formula	symmetry	case	theory	remark	isotropic ¹⁷⁷Hf hyperfine coupling a [MHz]	axial ¹⁷⁷Hf hyperfine coupling b (A∥ = a + 2b) [MHz]
monoclinic HfO2	P21/c	Sc on Hf's site, charge +1, spin 1, about C1 symmetry, nucleus: Hf with 7 O at 2.04 to 2.24 Å, 2.16 Å from the atom with the most spin	DFT-HSE06	a lower, rearranged state exists; the isotropic part lacks core polarization	-8.88	-0.41